DFT results

* FeB2 (P6/mmm): r²SCAN magnetic moment 1.10 Bohr magnetons per atom
* InCo4Sc (F-43m): revTPSS magnetic moment 0.75 Bohr magnetons per atom
* CsNaSn2Sb2 (R-3m): AMSET without the carriers' screening of phonons (r²SCAN's bands fitted to HSE06's, with spin-orbit coupling) μ_e (AMSET, 600 K) 70 cm²/Vs, maximum n-type power factor at 600 K (AMSET) 38.6 μW/(cm K²), Seebeck coefficient calculated with AMSET at 600 K and an electron concentration of 10¹⁹ cm⁻³ -385 μV/K, maximum n-type thermoelectric figure of merit at 600 K for an assumed κ_L 1.22, second-best-axis μ_n at 600 K computed with AMSET 83 cm²/Vs, polar optical phonon scattering rate of electrons in the pure crystal at 600 K 73.3 per ps
* Sn7ZnO8 (R3): HSE06, on the structure from r²SCAN+rVV10, of the electrons alone, at long wavelengths birefringence Δn calculated with HSE06 0.034, refractive index n (HSE06) 2.413
* Ga3ZnKP4 (P3m1), temperature: 300: Boltzmann equation in the hybrid HSE06 Tr(κ_ph)/3 at room temperature at the HSE06 level 10.6 W/m-K, lowest directional lattice thermal conductivity at room temperature from the Boltzmann transport equation with HSE06 2.47 W/m-K, max-to-min anisotropy ratio of the phonon thermal conductivity at room temperature from HSE06 BTE calculations 5.94, phonon ⟨Γ/ω⟩ at room temperature (HSE06, BTE) 0.80 %, proportion of lattice thermal conductivity due to interband phonon tunnelling at room temperature (Boltzmann transport, HSE06) 0.89 %
* Ga2BaO4 (P6_3): HSE06, with r²SCAN's spin-orbit correction calculated energy gap of the photodiode's absorbing layer 4.83 eV
* YS2 (C2/m): a model fitted to full electron-phonon transport (PBEsol, on bands fitted to HSE06's, with spin-orbit coupling) peak directionally averaged thermoelectric power factor for holes, predicted by a model fit to full matrix elements 4.2 μW/(cm K²)
* CaSi3F (P-3m1): HSE calculated energy gap 1.50 eV